First-principles data

Within DFT (r2SCAN), RbBeSb (P63/mmc) is found to have an enthalpy of formation of -0.19 eV/atom. Sc3N (C2/m) was studied in DFT (r2SCAN), where its enthalpy of formation equals -1.02 eV/atom. Within DFT (r2SCAN), BaMnSbSe4 (P2_1/c) is found to have an enthalpy of formation of -1.09 eV/atom. Within DFT-PBEsol, Ti4MnNi3Pb2Sb2 (Cmm2) is found to have an enthalpy of formation of -0.36 eV/atom. Within DFT (r2SCAN), CaPdInGe2 (P4/nmm) (spin polarization neglected) is found to have an enthalpy of formation of -0.50 eV/atom. Lu2Fe3CoSi4 (C222) was studied in DFT (r2SCAN), where its enthalpy of formation equals -0.57 eV/atom. Within DFT (r2SCAN), CaBi2SiO6 (P2_1/m) is found to have an enthalpy of formation of -2.27 eV/atom. Within DFT (r2SCAN), SrLa3SbSe4 (C2/m) is found to have an enthalpy of formation of -2.08 eV/atom. Within DFT (r2SCAN), SrCaAu2As2 (Pmma) is found to have an enthalpy of formation of -1.02 eV/atom. Within DFT (r2SCAN), Li3Y2InF12 (P2/c) is found to have an enthalpy of formation of -3.67 eV/atom. Within DFT (r2SCAN), AgZn5C3 (P1) is found to have an enthalpy of formation of 0.01 eV/atom. Within DFT (r2SCAN), TiCr2In (Fm-3m) is found to have an enthalpy of formation of 0.04 eV/atom.